DFT results

At the r²SCAN+DMFT at 600 K with a fixed double counting level, Mn3Sb (I4/mmm, tetragonal) shows a relative change in ρ at one-tenth of the assumed scattering rate of 0.00 %, a thermoelectric power factor S²σ of the paramagnetic phase at 600 K from DMFT of 0.0 μW/(cm K²) and a paramagnetic DMFT electronic thermal conductivity at 600 K of 6.6 W/mK. At the r2SCAN meta-GGA level, V6Pd2Au7N3 (P-3m1, trigonal) shows a density of 13.06 g/cm3, an energy of cohesion of 4.68 eV atom⁻¹ and a total DOS at the Fermi energy of 0.476 per eV per atom. According to r2SCAN meta-GGA, Zr5Ge3 (P6_3/mcm, hexagonal) (spin-orbit: if heavy) has an electrical resistivity of a square nanowire 8 nm wide at 300 K (r2SCAN, with any SOC correction) of 34.7 uOhm cm. At the HSE06 hybrid DFT level, Cd3BeS4 (I-42m, tetragonal) shows a computed direct gap Eg^dir of 2.70 eV, a computed E_gap with SO coupling of 2.67 eV, a density of 4.46 g/cm3 and an E_hull (compound itself excluded from the hull) of 38 meV/atom. According to r2SCAN meta-GGA, Be2Si2C3 (I-4m2) has a shear modulus G of 218 GPa and an elastic modulus (E) of 493 GPa. According to strained cells' levels (r²SCAN, without spin-orbit coupling), As2Te2Se (P2_1/c, monoclinic) (temperature: 600, bands: hse06, carriers: electrons, doping: 19) has an electron deformation potential of 1.6 eV. At the r2SCAN meta-GGA level, CsTaMoReTe3 (P2_1/m, monoclinic) shows a volume of 31 Å^3/atom. According to r²SCAN+rVV10, Pd4Au6Po4Te7 (C2/m, monoclinic) (spin polarization neglected) has a density of 10.95 g/cm3, an energy of cohesion of 3.33 eV atom⁻¹ and a total DOS at the Fermi energy of 0.497 per eV per atom.